Computed values

ZrSi4GeN8 (I-4) by RPBE (remark: doubtful: it includes the strain energy of another functional's geometry) → formation energy from the elements -0.76 eV per atom
BiSbS₃ (Cm), 2D sheet, 1 layer by PBE+D3(BJ) → formation energy from the elements -0.32 eV per atom
barium zirconium aluminum silicide BaZrAl₄Si₄ (P2/m) by vdW-DF-C09 → formation energy from the elements -0.24 eV per atom
TaNbAsP (Imm2) by GGA-PBEsol → formation energy from the elements -0.87 eV per atom
CdZnCl4 (C2/m), sheet, 1 layer by PBE+D3(BJ) → formation energy from the elements -1.13 eV per atom
Al3InSb2Bi2 (Fmm2) by PBE+D3 (remark: doubtful: it includes the strain energy of another functional's geometry) → formation energy from the elements 0.06 eV per atom
indium aluminum gallium oxide InAlGa₂O₆ (Cm) by PBEsol+D3(BJ) (remark: doubtful: it includes the strain energy of another functional's geometry) → formation energy from the elements -2.09 eV per atom
YInGa₄Al₂N₈ (Cm) by MACE-MPA-0 (machine-learned potential) → formation energy from the elements -0.75 eV per atom
CuFeI4 (P2/m) by LDA (remark: doubtful: it includes the strain energy of another functional's geometry) → formation energy from the elements -0.38 eV per atom
cubic rubidium hexafluorogermanate by SevenNet-0 (machine-learned potential) → formation energy from the elements -2.74 eV per atom
tungsten chromium molybdenum oxide W₂CrMoO₁₂ (Imm2) by LAK (remark: doubtful: it includes the strain energy of another functional's geometry) → formation energy from the elements -2.04 eV per atom
scandium indium nitride Sc₅InN₆ (C2/m) by MACE-MPA-0+D3(BJ) (machine-learned potential) → formation energy from the elements -1.75 eV per atom
α-gallium oxide by LDA (remark: doubtful: it includes the strain energy of another functional's geometry) → formation energy from the elements -2.21 eV per atom; vs experimental value: Ga2O3 (C2/m): formation enthalpy = -1080 kJ/mol (298 K)
Mg2SnSiO6 (R3) by MACE-MPA-0 (machine-learned potential) → formation energy from the elements -2.51 eV per atom
Li₃N (lithium nitride) (P6/mmm) by GGA-PBEsol → formation energy from the elements -0.43 eV per atom; vs experimental value: formation enthalpy = -164.6 kJ/mol, or -0.4265 eV/atom (298 K)
Ti3W3Al2C4 (P-3m1) by r²SCAN (remark: doubtful: it includes the strain energy of another functional's geometry) → formation energy from the elements -0.41 eV per atom
zircon-type scandium phosphate by r²SCAN → formation energy from the elements -3.17 eV per atom
calcium silver phosphide CaAgP (P6̄2m) by PET-MAD-S 1.6 (machine-learned potential) → formation energy from the elements -0.88 eV per atom
Co-Cu compound CoCu₂ (P3̄m1) by MACE-MPA-0 (machine-learned potential) → formation energy from the elements 0.10 eV per atom
sodium cerium yttrium selenide Na₂CeYSe₄ (C2/m) by PW91 (remark: doubtful: it includes the strain energy of another functional's geometry) → formation energy from the elements -1.69 eV per atom
In3AlTe4 (Cmcm) by GGA-PBE → formation energy from the elements -0.34 eV per atom
indium aluminum phosphide In₃AlP₄ (Amm2) by LDA → formation energy from the elements -0.31 eV per atom
tin magnesium titanium telluride SnMgTiTe₄ (R3m) by LDA (remark: doubtful: it includes the strain energy of another functional's geometry) → formation energy from the elements -0.45 eV per atom
scandium aluminum indium oxide ScAlIn₂O₆ (Cm) by r²SCAN → formation energy from the elements -2.59 eV per atom